Computed values

NbW2MoS5Te3 (space group Pm) by rev-vdW-DF2 => D(E) averaged from about 0.4 eV below to about 0.4 eV above EF 0.384 states/eV per atom
beta-Ag2Te (space group P21/c) by r2SCAN (remark: doubtful) => D(E) averaged from about 0.4 eV below to about 0.4 eV above EF 0.040 states/eV per atom